DFT results

We ran PBEsol ΔSCF on r2SCAN+rVV10 geometries on a Si atom (in C3H7Cl2Si; bonded to C and 2 Cl, and to Ti of the surface) of reacted Si(nPr)Cl3 (split into C3H7Cl2Si (on Ti) and Cl (on Ti)) on bare (100) face of TiN (coverage = 0.86/nm2) (remark: its lab check passed, but had no case like this; other products may be lower) and found that its Si 2p3/2 BE (vs. EF, one-point calibration to experiment) is 101.09 eV. When a single gas-phase pair of neutral He and La atoms (lowest unrestricted SCF solution located) is calculated with scalar-relativistic Hartree-Fock (remark: unlike r2SCAN's), the 2M_S at R = 0.1 Å is 3, the 2M_S at R = 0.15 Å is 1, the 2M_S at R = 0.2 Å is 1, the 2M_S at R = 0.25 Å is 1, the 2M_S at R = 0.3 Å is 1 and the 2M_S at R = 0.5 Å is 1.